Computed values

Crystal	Case	Method	Remark	Result
abstraction saddle point of the gas-phase reaction SiH3N(CH3)2 + OH → SiH2N(CH3)2 + H2O	reaction path with spin multiplicity 2	ωB97X-D3(BJ)	-	breaking Si–H bond length 1.53 Å; breaking-bond Si-H MBO 0.82; bond-forming O···H distance 1.66 Å; O–H Mayer bond order (forming bond) 0.16
C54-TiSi2	vacancy-assisted diffusion of substitutional B on Si sites, path: the lowest for long-range travel along one line	GGA-PBEsol	a rival form or path lies close; not checked against measurements	activation volume for migration (positive when the barrier increases with pressure) -0.6 Å3; strain derivative of the migration barrier for biaxial strain in the (001) plane (tensile positive) 12 meV/%; strain sensitivity of the diffusion (migration) barrier, ∂Em/∂ε, uniaxial stress along [100], tension positive -10 meV/%